Simulation summary

transition-state theory on r2SCAN+rVV10 predicts that the reaction Hf(NMe2)4 → C8H23HfN4* + H* (by C-H scission; Hf(NMe2)4 = tetrakis(dimethylamido)hafnium) at a full inhibitor layer of phenol (bound by phenol → C6H5O* + ½ H2; 2.7 per nm²), less one molecule per cell, on bare W(110) (1.48 nm² cell, gas at 10 Pa) (remark: not checked against measurements; an unconfirmed saddle; its electronic state is in doubt; with estimated vibrations) has a Arrhenius activation energy of the reaction from the adsorbed state (250 °C) of 0.45 eV, a log10 of the prefactor of the reaction from the adsorbed state in s⁻¹ (250 °C) of 8.5 and a log10 of the rate constant of the reaction from the adsorbed state in s⁻¹ (250 °C) of 4.2.